We ran PBE on tetragonal WBa2TeO8 [#82] (remark: doubtful: it includes the strain energy of another functional's geometry) and found that its mixing energy relative to BaWO4 and BaTeO4 in the I41/a structure is 1.278 meV atom⁻¹.